First-principles data

| compound | symmetry | case | measured | theory | remark | result |
|---|---|---|---|---|---|---|
| tungsten mononitride (WN) | P63/mmc | (10-10) surface plane, 4.9 Å thin film | - | GGA-PBEsol | - | average nearest-neighbor distance 2.103 Å; slab thickness between the outermost nuclei 3.678 Å; shortest interatomic distance d_min 2.103 Å |
| aluminium niobate (AlNbO4) | Pbcn | neutral Nb-on-Al antisite, 48-atom host supercell, chemical potentials taken from the elemental phases | - | MACE-MPA-0 (machine-learned potential) | - | energy of formation 0.76 eV |
| potassium bismuth sulfide (KBiS2) | P4/mmm | (110) surface plane, 11.8 Å thin film | - | GGA-PBEsol | doubtful: the reference from which the result counts may be unsound | surface energy σ 0.02 J/m^2 |
| ZnHgSSe | P3m1 | - | - | GGA-PBEsol | - | unit-cell edge length a 4.044 Å; c-axis length 20.20 Å |
| CoPd | R-3m | (11-20) surface, 4.0 Å film | - | LDA | - | magnetization M 1.15 μ_B/atom |
| B27 titanium monosilicide | - | neutral Si monovacancy, calculated in a cell of 32 atoms | - | GGA-PBEsol | - | DOS within ~0.4 eV of E_F 0.563 states/eV per atom |
| Au4Pd | C2/m | - | - | GGA-PBEsol | - | volume 16.5 Å^3/atom |
| TiZr2HfO8 | I-4 | In dopant on a Ti site, sublattice concentration 1/4 | - | r²SCAN | - | net spin magnetisation per cell 0.995 μB; maximum local spin moment 0.067 μB |
| Hf4ScN5 | I4/m | - | - | MACE-MPA-0 (machine-learned potential) | - | elastic stiffness c44 135.8 GPa; polycrystalline Poisson's ratio ν (Hill average) 0.266; isotropic aggregate V_P 6.299 km/s; transverse acoustic velocity v_T in polycrystalline form 3.557 km/s; Debye temperature from elastic constants 520.7 K |
| Al2InSb3 | P3m1 | (11-20) surface plane, 6.6 Å thin film | - | LDA | - | average nearest-neighbor distance 2.659 Å; slab thickness between the outermost nuclei 5.158 Å; shortest interatomic distance d_min 2.621 Å |
| MoSeTe | P-3m1 | free-standing 2D crystal, 2-layer stack | - | HSE06@PBE | - | ionization energy 5.56 eV |
| Nb | Im-3m | Mo substituting for Nb, 1 in 32 | - | GGA-PBE | - | DOS within ~0.4 eV of E_F 1.355 states/eV per atom |
| ZnCdTe2 | I-42d | - | - | GGA-PBE | - | computed energy gap 0.79 eV |
| rock-salt ScN | Fm-3m | (001) surface, 13.5 Å film | - | GGA-PBEsol | - | work function 3.59 eV |
| CdCl2-type nickel(II) chloride | - | free-standing 2D crystal, 1L | - | LDA | - | magnetization M 0.67 μ_B/atom |
| NiPt5Ge3Si | Amm2 | - | - | GGA-PBEsol | - | unit-cell edge length a 7.365 Å; b lattice parameter 3.463 Å; c-axis length 11.95 Å; ρ 13.96 g/cm³; average nearest-neighbor distance 2.466 Å; shortest interatomic distance d_min 2.409 Å |
| Ga2SbAs | Pmm2 | Bi dopant on an As site (site 2 of 2), sublattice concentration 1/6 | - | GGA-PBE | - | unit-cell edge length a 4.277 Å; b lattice parameter 12.83 Å; c-axis length 6.026 Å; ⟨d_NN⟩ (dopant site, 4-fold coordination) 2.742 Å; change in average atomic volume 2.841 % |
| WMoN | P2/m | - | - | r²SCAN | - | volume 12.0 Å^3/atom |
| zinc blende cadmium(II) oxide | - | (110) surface plane, 3.5 Å thin film | CdO (Fm-3m): mean surface energy 0.5 J/m² (rough surface enthalpy from heat of dissolution of powder, heat of solution calorimetry) | MACE-MPA-0 (machine-learned potential) | - | surface energy σ 0.58 J/m^2 |
| CuAgCeGe2 | I-4m2 | - | - | MACE-MPA-0 (machine-learned potential) | - | polycrystalline shear modulus in the Voigt-Reuss-Hill approximation 42.03 GPa; E_VRH 108.4 GPa; elastic stiffness c11 141.5 GPa; elastic stiffness c12 48.35 GPa; elastic stiffness c13 65.13 GPa; elastic stiffness c33 134.6 GPa |
| HgCd3RbAs3 | Pmm2 | - | - | LAK | doubtful: the gap is so narrow that the bands may be inverted | average electron effective mass 0.20 m_e |
| CdHgTe2 | P3m1 | (11-20) surface, 9.2 Å film | - | r²SCAN | - | ionization energy 5.41 eV |
| BeGeAsP | Pm | neutral P monovacancy (next to 3 Be and 1 Ge), calculated in a cell of 32 atoms | - | GGA-PBEsol | - | DOS within ~0.4 eV of E_F 0.117 states/eV per atom |
| PtSeTe | P-3m1 | (10-10) surface plane, 17.0 Å thin film | - | GGA-PBEsol | - | work function 5.18 eV |
| MoSnCdO6 | P312 | (11-20) surface plane, 10.7 Å thin film | - | revTPSS | doubtful: it includes the strain energy of another functional's geometry | surface energy σ 0.82 J/m^2 |
| SiGe | Iba2 | - | - | r²SCAN | - | DOS within ~0.4 eV of E_F 0.105 states/eV per atom |
| In2S3 | R-3c | (0001) surface, 5.9 Å film | bulk In2S3 (I41/amd): band gap 2.1 eV | GGA-PBEsol | - | computed energy gap 1.32 eV |
| Ga2PSb | Pmc21 | - | - | MACE-MPA-0+D3(BJ) (machine-learned potential) | - | bulk elastic modulus 71 GPa |
| BiY2O2 | I4/mmm | - | - | LDA | - | DOS within ~0.2 eV of E_F 0.118 states/eV per atom |
| Zn3S2Se | Imm2 | - | - | LDA | - | volume 19.4 Å^3/atom |
| InGa3Al2N6 | Cm | - | - | GGA-PBE | - | unit-cell edge length a 11.97 Å; b lattice parameter 3.239 Å; c-axis length 7.714 Å; lattice angle β of the conventional cell 105.1 deg |
| orthorhombic LaGaO3 | Pnma | (001) surface, 8.3 Å film | - | PBE+D3 | doubtful: it includes the strain energy of another functional's geometry | surface energy σ 1.37 J/m^2 |